DFT results

* a regular As-As bond with added 2 H near the interface of Al2O3 on As-terminated In0.5Ga0.5As(001), 1.2 Å into the In0.5Ga0.5As from interface 1, the upper As-terminated (001) face of In0.5Ga0.5As against Al2O3: HSE (remark: one site in one model; one charge is only metastable; includes a wider rearrangement of the stack; this method missed its lab check) (+2/+1) charge transition level above the VBM of In<sub>0.5</sub>Ga<sub>0.5</sub>As 0.84 eV